{"compound": "BaNi12Be6", "space_group": "R-3m", "system": "(40-41) surface, no spin", "method": "r²SCAN", "E_surf [J m-2]": 2.03}
{"compound": "Rh₂CdS₄", "space_group": "Fd3̄m", "method": "r²SCAN+rVV10", "net magnetization [μB per atom]": 0.00}
{"compound": "SnS:Na,Pb ([Na] = 10^19.46 cm⁻³, [Pb] = 10^19.4 cm⁻³) grown at 200 °C with anion share 1", "method": "HSE (33% exact exchange) defect energies in mass action", "log₁₀(p/cm⁻³)": 19.46, "log10 of the compensating charge density in cm⁻³": 14.52, "base-10 logarithm of the equilibrium solubility in cm⁻³": 18.40, "supersaturation of the dopant [eV]": 0.213}
{"compound": "TaCoSr₂O₆", "space_group": "Fm3̄m", "method": "r²SCAN+U", "E_form [eV per atom]": -2.87}
{"compound": "chalcopyrite CdGeP₂", "space_group": "I4̄2d", "experiment": "band gap = 1.72 eV (chalcopyrite, 300 K, direct, undoped)", "method": "HSE06", "computed bandgap energy [eV]": 1.75}
{"compound": "PtPb₇I₁₆", "space_group": "C2/m", "system": "non-spin-polarized", "method": "rev-vdW-DF2", "E_form [eV per atom]": -0.54}
{"compound": "NV⁻ colour centre in diamond strained by (+2, +2, 0)% with one back-position Si atom, 2.4% carbon-13 and 4.7% silicon-29", "method": "VASP (PBE) and PyCCE", "C-13 Fermi contact constant AFC at C1 [MHz]": 90.2, "nuclear memories per centre": 0.719, "Ramsey coherence time T2* [µs]": 1.27, "T2 (Hahn echo) [ms]": 0.437}
{"compound": "Ge recoil in SiC under −2% strain", "method": "PBEsol", "pair relaxation volume [Å³]": 12.1}
{"compound": "ZnRaOSe", "space_group": "Cmcm", "method": "r²SCAN", "net magnetization [μB per atom]": 0.00}
{"compound": "GaAs with 35% GaP, doped with 10^18.9 cm⁻³ Mg, grown at 1000 °C with anion share 0.75 and 10^−1 bar of hydrogen, annealed at 475 °C", "method": "VASP (PBEsol with hybrid band edges)", "log₁₀(p/cm⁻³)": 18.85, "EA − EV [eV]": 0.0269, "supersaturation of the dopant [eV]": -0.0520}
{"compound": "CrVO5", "space_group": "P4/n", "method": "r²SCAN+U", "E_form [eV per atom]": -2.01}
{"compound": "RuSrS₂", "space_group": "R3̄m", "method": "r²SCAN", "computed bandgap energy [eV]": 1.10}
{"compound": "Ni11Bi3As10", "space_group": "R-3m", "method": "r²SCAN", "net magnetization [μB per atom]": 0.00}
{"compound": "PdLi₂H", "space_group": "P3m1", "system": "face: (0 0 1)", "method": "a learned potential, on slabs that it relaxed and DFT didn't", "Wulff-averaged surface energy from slabs optimized by a machine learning interatomic potential without DFT relaxation [J m-2]": 0.79, "surface area share of the dominant form in the equilibrium morphology (slabs relaxed by ML potential, not DFT) [%]": 48, "flatness of the equilibrium crystal shape from slabs relaxed with a machine-learning potential rather than DFT": 1, "equilibrium morphology elongation (slabs optimised with an ML potential, not with DFT)": 1.4, "equilibrium morphology sphericity (slabs optimised by ML potential, not by DFT)": 0.92}
{"compound": "GeTa₂Se₂", "space_group": "R3m", "method": "r²SCAN+rVV10", "volume per atom [Å^3/atom]": 19.7}
{"compound": "Si: silicon with 1 N and 2 S added, and 4 Si removed, in charge state +1, structure 882c32", "method": "Our DFT code (PBEsol)", "total energy change from the initial state [eV]": -0.91}